Computed values

| formula | symmetry | method | result |
|---|---|---|---|
| TcTeS | F-43m | r2SCAN meta-GGA | Tc 4d PDOS per atom integrated over occupied states 5.9; centroid of the occupied Tc 4d PDOS (E_F = 0) -3.80 eV; Te 5s PDOS per atom integrated over occupied states 1.9; centroid of the occupied Te 5s PDOS (E_F = 0) -11.93 eV; Te 5p PDOS per atom integrated over occupied states 4.1; centroid of the occupied Te 5p PDOS (E_F = 0) -3.52 eV |
| ZnGa2Sn2 | P4/mbm | r2SCAN meta-GGA | Sn 5s PDOS per atom integrated over occupied states 1.5; centroid of the occupied Sn 5s PDOS (E_F = 0) -6.71 eV; Sn 5p PDOS per atom integrated over occupied states 2.4; centroid of the occupied Sn 5p PDOS (E_F = 0) -2.86 eV |
| AgPdTe₂ | Pmma | r2SCAN meta-GGA | Te 5p PDOS per atom integrated over occupied states 4.3; centroid of the occupied Te 5p PDOS (E_F = 0) -3.44 eV |
| BiMgO(PO4) | P21/c | r2SCAN meta-GGA | Bi 6s PDOS per atom integrated over occupied states 1.8; normalized first moment of the occupied Bi 6s projected density of states about the VBM -7.72 eV; Bi 6p PDOS per atom integrated over occupied states 1.3; normalized first moment of the occupied Bi 6p projected density of states about the VBM -3.24 eV; P 3p PDOS per atom integrated over occupied states 1.0; normalized first moment of the occupied P 3p projected density of states about the VBM -5.12 eV |